First-principles data

WC predicts that ZnHgSSe [Pmm2, No. 25] (remark: doubtful: it includes the strain energy of another functional's geometry) has a ΔHf of -0.43 eV atom⁻¹.
PET-OMAD-S (machine-learned potential) gives InAgLi2 [F-43m, No. 216] a ΔHf of -0.31 eV atom⁻¹.
PBE predicts that GeZrTiO6 [P3m1] has a ΔHf of -2.35 eV atom⁻¹.
PBEsol predicts that Nb7Pt6 [R-3m] has a ΔHf of -0.50 eV atom⁻¹.
PET-OMat-S (machine-learned potential) predicts that AsP2 [P21/m, No. 11] (remark: doubtful: it includes the strain energy of another functional's geometry) has a ΔHf of 0.22 eV atom⁻¹.
revPBE gives ordered Ta0.5Nb0.5N [Pmc21, No. 26] (remark: doubtful: it includes the strain energy of another functional's geometry) a ΔHf of -0.85 eV atom⁻¹.
MACE-MPA-0 (machine-learned potential) gives Na2TaBiO6 [P4/mmm] a ΔHf of -1.96 eV atom⁻¹.
r2SCAN predicts that a sheet of SnGeBi4Se8 has a ΔHf of -0.35 eV atom⁻¹.
MACE-MPA-0 (machine-learned potential) gives IrRhNiAl3 [P3m1] a ΔHf of -0.88 eV atom⁻¹.
r2SCAN gives VTa3Se10 [Amm2, No. 38] a ΔHf of -0.46 eV atom⁻¹.
When SiC (cubic, beta, F-43m) is measured, the formation enthalpy is -65.3 kJ/mol (298.15 K). PBEsol predicts that silicon carbide [P63mc, No. 186] has a ΔHf of -0.27 eV atom⁻¹.
SevenNet-0 (machine-learned potential) predicts that Sn2CuAu [Pmma, No. 51] has a ΔHf of -0.10 eV atom⁻¹.
PET-MAD-S 1.6 (machine-learned potential) predicts that CaSbBr [Fdd2, No. 43] has a ΔHf of -1.00 eV atom⁻¹.
SevenNet-0 (machine-learned potential) predicts that Al2Co [Cmmm, No. 65] (remark: doubtful: it relaxed to a cell whose proportions differ from the given one's by over 8%) has a ΔHf of -0.40 eV atom⁻¹.
PBEsol predicts that In2GaSe3 [P-3m1] has a ΔHf of -0.43 eV atom⁻¹.
PET-OMat-S (machine-learned potential) gives CoPt3GeSi3 [Pm, No. 6] a ΔHf of -0.58 eV atom⁻¹.
PET-OMAD-S (machine-learned potential) predicts that Ca2YCP [P4/mmm] has a ΔHf of -0.46 eV atom⁻¹.
revPBE gives InAl2N3 [P3m1] (remark: doubtful: it includes the strain energy of another functional's geometry) a ΔHf of -0.64 eV atom⁻¹.
SevenNet-0 (machine-learned potential) predicts that Cs2Ge2Cl3Br3 [Cm, No. 8] has a ΔHf of -1.34 eV atom⁻¹.
MACE-MPA-0 (machine-learned potential) predicts that Ni3RuSi8 [Cmmm, No. 65] has a ΔHf of -0.36 eV atom⁻¹.
PBE predicts that cubic double perovskite strontium magnesium tungstate has a ΔHf of -2.78 eV atom⁻¹.
PBE gives PtMg2Li [Fm-3m, No. 225] a ΔHf of -0.63 eV atom⁻¹.
r2SCAN gives W2TiSi3 [Cm] a ΔHf of -0.29 eV atom⁻¹.
r2SCAN gives PtRb2Ge2 [P-3m1, No. 164] a ΔHf of -0.13 eV atom⁻¹.